Computed values

[r2SCAN] Y4Pt3Zn (Imm2): Drude plasma frequency = 3.00 eV, √⟨v_F²⟩ = 3.48 ×10⁵ m/s, electrical resistivity times electron MFP = 20.7 ×10⁻¹⁶ Ω m², minimum plasma frequency = 2.05 eV, maximum plasma frequency = 3.41 eV, ρλ product along the best axis = 16.2 ×10⁻¹⁶ Ω m²
[r2SCAN] MoFe (R-3m): average QTAIM atomic volume of Mo = 15.3 Å^3, average QTAIM atomic volume of Fe = 11.7 Å^3
[r2SCAN+rVV10] C3H10CuO8 (P-1): hole mass m_h at 5° off the b-axis = 11 m₀, hole effective mass at 9 degrees from the crystallographic a direction = 15 m₀
[r2SCAN] Ti2PdSn (I4/mmm): Ti-site V_zz = 1.13 ×10²¹ V/m², (V_xx − V_yy)/V_zz at the Ti site = 0.00, Ti NQCC (absolute value) = 6.76 MHz, highest Ti NQR frequency = 1.45 MHz, Pd-site V_zz = -9.11 ×10²¹ V/m², (V_xx − V_yy)/V_zz at the Pd site = 0.00